First-principles data

With r2SCAN+U, we obtain for U₂Cs₃SCl₁₀ (space group I4/mmm) a magnetic moment of 0.19 μB/atom. Calculations on SnCoGdH₂ (space group P6₃/mmc) with r2SCAN meta-GGA yield a magnetic moment of 1.54 μB/atom. With r2SCAN meta-GGA, we obtain for Mn₉TaHf₂ (space group R3̄m) a magnetic moment of 0.00 μB/atom. With r2SCAN meta-GGA, we obtain for NpBaCs₂O₆ (space group Fm3̄m) a magnetic moment of 0.10 μB/atom. With r2SCAN+U, we obtain for Ni₃Na₂O₇ (space group P1̄) a magnetic moment of 0.00 μB/atom. With r2SCAN+U+rVV10, we obtain for Co₂PbRbCl₈ (space group R3̄) a magnetic moment of 0.56 μB/atom. With r2SCAN meta-GGA, we obtain for Au₃Na₄CsF₁₂ (space group Im3̄) a magnetic moment of 0.10 μB/atom. Calculations on C₁₂H₁₆Br₄CuN₂ (space group P1̄) with r2SCAN+rVV10 yield a magnetic moment of 0.00 μB/atom. Calculations on PuCuBaTe₄ (space group P2₁/m) with r2SCAN+rVV10 yield a magnetic moment of 0.00 μB/atom. Calculations on Ba2Ca (space group Pnma) with r2SCAN meta-GGA yield a magnetic moment of 0.00 μB/atom. With r2SCAN meta-GGA, we obtain for SnCoLa (space group C2/m) a magnetic moment of 0.00 μB/atom. Calculations on CrLa₂SbO₇ (space group Imma) with r2SCAN+U yield a magnetic moment of 0.27 μB/atom. Calculations on Fe₃O₂F₄ (space group P1) with r2SCAN+U yield a magnetic moment of 0.11 μB/atom. With r2SCAN meta-GGA, we obtain for Ga₄Co₃ (space group C2/m) a magnetic moment of 0.42 μB/atom. With r2SCAN meta-GGA, we obtain for SnAu₂Gd₂ (space group P4/mbm) a magnetic moment of 0.00 μB/atom. With r2SCAN+U, we obtain for V₄MgO₉ (space group P4/n) a magnetic moment of 0.00 μB/atom. With r2SCAN+U, we obtain for Ni₄CaO₆ (space group Cmcm) a magnetic moment of 0.55 μB/atom. Calculations on GaRhMnTa (space group F4̄3m) with r2SCAN meta-GGA yield a magnetic moment of 0.00 μB/atom. Calculations on Fe₂Zr₃Si₃ (space group Cmcm) with r2SCAN meta-GGA yield a magnetic moment of 0.00 μB/atom. Calculations on ZnFe₄Zr₅ (space group P4/mmm) with r2SCAN meta-GGA yield a magnetic moment of 0.00 μB/atom. With r2SCAN+rVV10, we obtain for C₁₄H₁₆CuN₈O₁₀ (space group P1̄) a magnetic moment of 0.02 μB/atom. With r2SCAN meta-GGA, we obtain for Zn₅Co₆Hf (space group Cmmm) a magnetic moment of 0.00 μB/atom. With r2SCAN+U, we obtain for NiGd₂BaO₅ (space group Immm) a magnetic moment of 0.00 μB/atom. Calculations on Cs₂SbF₈ (space group C2/m) with r2SCAN meta-GGA yield a magnetic moment of 0.09 μB/atom. Calculations on Na₃NpO₄(OH)₂·6H₂O (space group C2/c) with r2SCAN+rVV10 yield a magnetic moment of 0.00 μB/atom. Calculations on Pu₃RbF₁₀ (space group Fm3̄m) with r2SCAN meta-GGA yield a magnetic moment of 0.71 μB/atom. With r2SCAN meta-GGA, we obtain for Cr₂SrP₂ (space group I4/mmm) a magnetic moment of 0.00 μB/atom. With r2SCAN meta-GGA, we obtain for Al₄Ir₃Fe (space group I4/mmm) a magnetic moment of 0.00 μB/atom. Calculations on Eu2Mo4O15 (space group P-1) with r2SCAN meta-GGA yield a magnetic moment of 0.57 μB/atom. Calculations on Fe₁₄MnV (space group Cmmm) with r2SCAN meta-GGA yield a magnetic moment of 2.32 μB/atom. Calculations on InPdCa₂O₆ (space group P2₁/c) with r2SCAN meta-GGA yield a magnetic moment of 0.10 μB/atom. Calculations on NiTaCs₂Se₄ (space group C2/c) with r2SCAN+rVV10 yield a magnetic moment of 0.12 μB/atom.